crystal & symmetry & system & method & remark & result \\
\hline
sinoite (Si$_2$N$_2$O) & - & N-on-O antisite adjacent to a B atom occupying a Si lattice site, charge +1, spin 1/2, about C1 symmetry, nucleus: B with 3 N at 1.47 to 1.48 Å, part of the defect, 3.42 Å from the atom with the most spin & HSE06 & in a test radical the isotropic part was over 25% off the all-electron value & isotropic ¹¹B hyperfine coupling a -0.02 MHz; axial ¹¹B hyperfine coupling b (A∥ = a + 2b) 0.53 MHz \\
bare Pt(111) & - & ordered monolayer of the thiol C2H6S (R-SH → RS* + ½ H2, R = ethyl) & BEEF-vdW on rev-vdW-DF2 geometries & not checked against measurements; a small difference, which magnifies errors & reaction energy per added molecule (on going from 3.75 to 4.28 per nm², negative if favourable) -1.0 eV; reaction energy per added molecule (on going from 4.28 to 5.00 per nm², negative if favourable) -0.8 eV \\
bare NiAl(110) & - & ordered monolayer of the phosphonic acid C6H2F5O3P (R-PO(OH)2 → RPO3H* + ½ H2, R = pentafluorophenyl), 2.89 molecules per nm², 1 per cell & r2SCAN+rVV10 on rev-vdW-DF2 geometries & not checked against measurements & reaction energy per molecule (from the uncoated surface and the gas, negative if favourable) -2.57 eV; work function of the uncoated surface 4.88 eV \\
SiCl$_4$ adsorbed on (100)-oriented, Co/Si-terminated CoSi after prior adsorption of 6.8 Cl atoms per nm² & - & in-plane cell area 1.17 nm² & rev-vdW-DF2 & - & longest Cl-Si bond length within the adsorbate 2.04 Å \\
RuAl & Pm-3m & C-H pair (interstitial C and interstitial H), CsCl type structure, 108-site supercell, 3.38 Å apart, sharing 1 host neighbour, C beside 2 Al and 4 Ru, H beside 2 Ru and 2 Al & r2SCAN & - & change in the relaxation volume on pairing 0.1 Å³; largest displacement of a host atom 0.44 Å; Bader charge of C -1.53 e; shortest C-Al distance 1.93 Å; Bader charge of H -0.52 e; shortest H-Ru distance 1.67 Å \\
4H-SiC & P6$_3$mc, No. 186 & vanadium atom occupying a Si lattice site adjacent to a C-on-Si antisite, 4H polytype, charge -1, spin 1, on the quasi-cubic site of Si and the quasi-cubic site of Si, about C1 symmetry, nucleus: Si with 4 C at 1.83 to 1.90 Å, 3.11 Å from the atom with the most spin & DD-PBE0 on HSE06 geometries & the isotropic part lacks core polarization & isotropic ²⁹Si hyperfine coupling a -17.0 MHz; axial ²⁹Si hyperfine coupling b (A∥ = a + 2b) -0.88 MHz \\
amorphous In-Ga-Zn-O (In:Ga:Zn = 10:1:1) & - & O atom (bonded to 3 In and 1 Zn; 3.33 Å from the defect) at interstitial H (charge -1; as H on metal; nearest metals In at 1.7 Å, Zn at 2.2 Å, Ga at 3.0 Å, In at 3.1 Å and In at 3.5 Å) & LAK on r2SCAN geometries & such values missed their lab check; a learned potential made the glass; usually not the lowest form at this charge; includes a lasting rearrangement of the glass & quadrupole coupling C_Q of ¹⁷O 2.22 MHz \\
oxidative attack of HO$_2$⁻ on the Si-C bond of Si(OH)$_2$F-CH$_3$ (a low-k organosilicate cluster model) in aqueous solution & - & stepwise oxidative pathway, 1 M etchant, 3 added explicit waters & ωB97M-V/SMD//B3LYP-D4 & this method missed its lab check; probably too high, as this functional overestimates saddles with a long O-O bond & Gibbs energy of the second transition state relative to the separated reactants (C-O forms, Si-C breaks, O-O breaks and H transfer, 25 °C) 111.7 kJ/mol \\
amorphous In-Ga-Zn-O (In:Ga:Zn = 3:2:1) & - & O atom (of those within 4 Å) whose 1s level changes most at an O vacancy (charge 0) & LAK ΔSCF on r2SCAN geometries & not checked against measurements; a learned potential made the glass; some sites may ionize in a larger cell; some sites aren't minima in HSE06; some sites include a lasting rearrangement of the glass & core-level O 1s binding-energy shift (relative to its element's mean in the defect-free film, mean over 32 sites) -0.09 eV; core-level O 1s binding-energy shift (relative to its element's mean in the defect-free film, lowest of 32 sites) -1.25 eV; core-level O 1s binding-energy shift (relative to its element's mean in the defect-free film, highest of 32 sites) 0.83 eV; scatter (1σ) of the core-level O 1s binding-energy shift (over 32 sites) 0.43 eV; core-level O 1s binding-energy shift (relative to its element's mean in the defect-free film, mean over the 7 sites where it's bonded to 2 In and 1 Ga) -0.05 eV; core-level O 1s binding-energy shift (relative to its element's mean in the defect-free film, mean over the 3 sites where it's bonded to 3 In) -0.33 eV \\
formation of Sn(CH$_2$)(CH$_3$)$_3$ and CH$_4$ from Sn(CH$_3$)$_4$ and CH$_3$ via gas-phase abstraction & - & - & ωB97X-D3(BJ) & - & C-H distance (reacting bond in the first reactant) 1.10 Å; C-H Mayer bond order (reacting bond in the first reactant) 0.95; Hirshfeld charge on the Sn in the first reactant 0.52 e; Hirshfeld charge on the C at the reaction site in the first reactant -0.26 e \\
otherwise bare Ge(001)-(2×1) strained −3.0% in plane & - & reaction SiH2* → SiH* + H* (decomposition of an adsorbed fragment; the group's H moves to a surface Ge atom that is bonded to its site) bridging neighbouring atoms of two dimers in one row (Ge and Ge), A = 2.41 nm² per surface cell & HSE06-D3(BJ)//r2SCAN+rVV10 & not checked against measurements & reaction energy (to the product, at the best site found) -0.16 eV \\
the reaction SiI3OCH(CH2N(CH3)2)(CH3)* → dmap* + SiI3* on Ni/Si-terminated NiSi(010) (axes b < a < c) & - & dmap: 1-dimethylamino-2-propoxide & harmonic transition-state theory on r2SCAN+rVV10//rev-vdW-DF2 & the same calculation in rev-vdW-DF2 missed its lab check on barriers; an adsorbate has partly split; the path may rise further; it probably has a faster way to split; only an estimate, as no saddle converged & log10 of the backward rate constant in s⁻¹ (300 °C, per site at unit coverages) -5.3 \\
hexagonal La2O3 & P-3m1 & vanadium (V, which isn't a vacancy) on La's site, net spin 2 μB at charge 0 and 3 μB at charge -1 & DD-r2SCAN & one vibration describes it poorly; other motions may carry the capture; the host also self-traps holes; from an extrapolated curve; such barriers missed their lab check, and real ones can be far lower & Marcus capture barrier (hole capture at charge -1) 0.82 eV \\
O vacancy in the vicinity of the a-HfO$_2$/a-La$_2$O$_3$ interface & - & layer: amorphous HfO$_2$, distance from interface 2: 4.1 Å, bonded atoms: 3 Hf & HSE06 & one site in one model; shallow levels aren't counted; a nearby site is lower; a lower state of another sort isn't counted; a lower structure may be missing & stable charge with the Fermi level at the VBM of amorphous La2O3 2 e; stable charge with the Fermi level at the CBM of amorphous La2O3 -2 e \\
F at an O vacancy near the interface of a HfO$_2$/SiO$_2$ stack on Si(001) & - & 0.1 Å deep in a-SiO$_2$ from interface 1 (top (001) surface of Si) & HSE06 & one site in one model; this method missed its lab check & isotropic Si-29 hyperfine coupling of the atom with the most spin (charge state 0) -397.3 MHz \\
BP (F-43m) with Si replacing 1.56% of the P atoms (6.7×10²⁰ cm⁻³) & - & periodically doped with neutral impurities, r2SCAN cell parameters from before doping & r2SCAN & not checked against measurements & mean linear lattice strain if the cell were freed 0.035 %; linear lattice strain per dopant density 0.52 Å³; calculated change in the band gap from the dopants' lattice strain alone 0.001 eV \\